{"compound": "Hf2C", "space_group": "P-3m1", "method": "PBEsol", "formation energy [eV/atom]": -0.67}
{"compound": "Co4MgZr", "space_group": "F-43m", "method": "PBEsol", "density of states within about 0.4 eV of the Fermi level [states/eV per atom]": 1.224, "spin polarisation near the Fermi level [%]": -42.15, "largest spin moment on one atom [μB]": 0.844, "magnetocrystalline anisotropy (positive for an easy axis) [meV/atom]": 0.000, "magnetocrystalline anisotropy per volume (positive for an easy axis) [MJ/m³]": 0.000, "orbital moment of the most magnetic element [μB]": 0.061}
{"compound": "Cu4Pd3Pt3", "space_group": "P2/c", "system": "2/2 superlattice", "method": "HSE06", "calculated band gap [eV]": 0.00}
{"compound": "AgCuO3", "space_group": "C2", "system": "1/1 superlattice", "method": "r2SCAN", "density [g/cm³]": 6.498, "mean distance to the nearest neighbour [Å]": 1.873, "lattice constant a [Å]": 10.03, "lattice constant b [Å]": 3.599, "lattice constant c [Å]": 7.836, "β of the conventional cell [°]": 127.6}
{"compound": "YCoFeSi2", "space_group": "I-4m2", "method": "LAK", "volume [Å³/atom]": 14.9}
{"compound": "Pt2Mo-type MoNi2", "space_group": "Immm", "method": "RPA@r²SCAN", "formation energy [eV/atom]": -0.03}
{"compound": "CrFeInY2", "space_group": "Pmmm", "system": "1/1 superlattice", "method": "PBEsol", "volume [Å³/atom]": 20.5}
{"compound": "AgIn2", "space_group": "P63/mmc", "method": "r2SCAN", "lattice constant a [Å]": 3.391, "lattice constant c [Å]": 13.58, "density [g/cm³]": 8.288, "mean distance to the nearest neighbour [Å]": 2.907, "mean distance from Ag to its 6 nearest neighbours [Å]": 2.907}